DFT results

Compound & Symmetry & Method & Result \\
\hline
PrZn3P3 & #194 & HSE06 & ratio of a-axis electrical conductivity to relaxation time at 300 K without doping 0.00046 ×10¹⁸ per Ω m s; ratio of a-axis electrical conductivity to relaxation time at 600 K without doping 0.11 ×10¹⁸ per Ω m s; ratio of a-axis electrical conductivity to relaxation time at 900 K without doping 0.90 ×10¹⁸ per Ω m s; conductivity-to-relaxation-time ratio (undoped, c direction, 300 K) 0.00025 ×10¹⁸ per Ω m s; conductivity-to-relaxation-time ratio (undoped, c direction, 600 K) 0.051 ×10¹⁸ per Ω m s \\
CdBeTe2 & Pmn21 & HSE06 with spin–orbit coupling & undoped electrical conductivity over relaxation time at 900 K 9.8e-06 ×10¹⁸ per Ω m s \\
iron diarsenide (FeAs2) & #58 & HSE06 with spin–orbit coupling & ratio of a-axis electrical conductivity to relaxation time at 600 K without doping 3.2e-05 ×10¹⁸ per Ω m s; b-axis electrical conductivity per relaxation time σ/τ of the undoped material at 600 K 3.8e-05 ×10¹⁸ per Ω m s; conductivity-to-relaxation-time ratio (undoped, c direction, 600 K) 3.9e-05 ×10¹⁸ per Ω m s; conductivity-to-relaxation-time ratio (undoped, c direction, 900 K) 0.0054 ×10¹⁸ per Ω m s \\
Sr2AuP & P21/m & HSE06 with spin–orbit coupling & intrinsic conductivity normalised by the scattering time τ along the axis of highest σ at 600 K 0.00026 ×10¹⁸ per Ω m s; intrinsic conductivity normalised by the scattering time τ along the axis of highest σ at 900 K 0.020 ×10¹⁸ per Ω m s; undoped electrical conductivity over relaxation time along the second principal axis at 600 K 5.8e-05 ×10¹⁸ per Ω m s; undoped electrical conductivity over relaxation time along the second principal axis at 900 K 0.0055 ×10¹⁸ per Ω m s; undoped σ/τ along the least conducting axis at 600 K 5.5e-05 ×10¹⁸ per Ω m s; undoped σ/τ along the least conducting axis at 900 K 0.0045 ×10¹⁸ per Ω m s \\
CaCuN & #131 & HSE06 with spin–orbit coupling & ratio of a-axis electrical conductivity to relaxation time at 900 K without doping 0.0092 ×10¹⁸ per Ω m s; conductivity-to-relaxation-time ratio (undoped, c direction, 900 K) 0.00079 ×10¹⁸ per Ω m s \\
ReP3 & #62 & HSE06 with spin–orbit coupling & undoped electrical conductivity over relaxation time at 300 K 0.00060 ×10¹⁸ per Ω m s; undoped electrical conductivity over relaxation time at 600 K 0.073 ×10¹⁸ per Ω m s; undoped electrical conductivity over relaxation time at 900 K 0.51 ×10¹⁸ per Ω m s \\
MoS2 & P63/mmc & r2SCAN with spin–orbit coupling & undoped electrical conductivity over relaxation time at 600 K 2.8e-05 ×10¹⁸ per Ω m s \\
IrSi3P3 & #4 & HSE06 with spin–orbit coupling & intrinsic conductivity normalised by the scattering time τ along the axis of highest σ at 900 K 9.4e-05 ×10¹⁸ per Ω m s; undoped electrical conductivity over relaxation time along the second principal axis at 900 K 4e-05 ×10¹⁸ per Ω m s; undoped σ/τ along the least conducting axis at 900 K 1.7e-05 ×10¹⁸ per Ω m s \\